DFT results

Au2Zn3 (space group Fdd2), (100) surface, 4.6 Å film | HSE06 | near-Fermi-level density of states (DOS, window half-width ≈ 0.2 eV) 0.332 states/eV per atom
Cu3NiSr2Si2 (space group P3m1), neutral Si-on-Cu antisite (site 1 of 3), vs. pure elements, 32 atoms/cell | PBEsol | defect formation enthalpy ΔHf 0.2 eV
BiSc2SbTe6, Te-site P (site 1 of 6) in a sheet, 1 of 12 replaced | LDA (remark: doubtful: the moment doesn't fit the electron count, so bands are partly filled on this k-mesh) | calculated largest Eg near the Fermi energy 0.883 eV | calculated energy of the lowest unoccupied state relative to the highest occupied state 0.000 eV
FeCuSe2 (space group P-42m), Cu-site Mg (6-fold site), 1 of 8 replaced | r2SCAN | lattice constant a 5.546 Å | c lattice constant 5.563 Å | ⟨d⟩ from the doped site to its 6 NNs 2.676 Å | change in cell volume per atom 2.684 %
PdBiSe (space group P3m1), neutral Se-on-Pd antisite, 27-atom cell | r2SCAN | average outward breathing displacement of the defect's nearest neighbours 0.211 Å | maximum host-atom displacement Δr_max 0.240 Å
FeYSi (space group P4/nmm), neutral vacancy on the Y sublattice, vs. pure elements, 24 atoms/cell | WC (remark: doubtful: it includes the strain energy of another functional's geometry) | defect formation enthalpy ΔHf 3.8 eV
La3Rh2PtSn3 (space group P31m) | rSCAN | near-Fermi-level density of states (DOS, window half-width ≈ 0.4 eV) 0.496 states/eV per atom
BiNa2Rb(100) surface (space group Pmmn), film thickness 10.9 Å | vdW-DF (remark: doubtful: it includes the strain energy of another functional's geometry) | surface energy σ 0.4 J/m^2
In3Se2S2(110) surface (space group C2/m), film thickness 14.8 Å | HSE06 | calculated band-gap energy 0.7 eV
InY2CaN (space group P4/mmm) | PET-OMAD-S (machine-learned potential) | B0 78 GPa
ReLi2Br6 (space group P-31m) | HISS (remark: not the ground state; doubtful) | electron effective mass m* 2.41 mₑ
Cu4Ni3Co3 (space group P3m1), Co-site Ir (next to 9 Co and 3 Cu), x_Ir = 16.7% | r2SCAN | near-Fermi-level density of states (DOS, window half-width ≈ 0.4 eV) 0.740 states/eV per atom | total spin magnetic moment of the cell 13.12 μ_B | max. atomic spin moment ms 2.003 μ_B
corundum-type In2O3 (space group R-3c), Cu substituting for In, 1 in 12 | r2SCAN50 | calculated largest Eg near the Fermi energy 5.911 eV | calculated energy of the lowest unoccupied state relative to the highest occupied state 5.911 eV | total spin magnetic moment of the cell 2 μ_B | max. atomic spin moment ms 1.221 μ_B [experiment: undoped In2O3 (corundum (α), R-3c): optical gap 3.7 eV]
NiBa3O4 (space group R-3c), Ba-site Cs, 1 of 12 replaced | WC (remark: doubtful: it includes the strain energy of another functional's geometry) | substitutional energy 3.0 eV
Ta2Hf6C5N3 (space group Pm), neutral vacancy on the N sublattice (site 2 of 3), vs. pure elements, 32 atoms/cell | r2SCAN | defect formation enthalpy ΔHf 2.3 eV
Ag12InSn3 (space group P4/mmm) | PBEsol | near-Fermi-level density of states (DOS, window half-width ≈ 0.4 eV) 0.318 states/eV per atom
TiZr3Hf4 (space group Pmn21) | r2SCAN | lattice constant a 10.06 Å | lattice parameter b 6.375 Å | c lattice constant 5.528 Å | density 9.695 g/cm^3 | mean nearest-neighbour (NN) spacing 3.092 Å | shortest nearest-neighbor distance 3.069 Å
WGa3In3O12 (space group R3), neutral Ga-on-In antisite, 38 atoms per supercell | DD-r2SCANH | calculated largest Eg near the Fermi energy 4.601 eV | calculated energy of the lowest unoccupied state relative to the highest occupied state 4.601 eV
EuI2 (space group Pbca) | MGGAC | max. atomic spin moment ms 6.659 μ_B
PdCoY4 (space group C2/c) | r2SCAN | volume per atom 25 Å³/atom
GaIr2LaGe (space group P4/nmm), neutral Ga-on-Ge antisite, 30 atoms per supercell | r2SCAN | average outward breathing displacement of the defect's nearest neighbours 0.023 Å | maximum host-atom displacement Δr_max 0.070 Å
NbTiZr2N4(110) surface (space group P4mm), film thickness 11.1 Å | r2SCAN | vacuum work function 2.4 eV
CrCeS3(010) surface (space group Pnma), film thickness 3.7 Å | PBEsol (remark: doubtful) | net magnetic moment μ 0.6 μ_B/atom
Pt3Cu (space group R-3m), (10-10) surface, 4.7 Å film | HSE06 | near-Fermi-level density of states (DOS, window half-width ≈ 0.2 eV) 0.706 states/eV per atom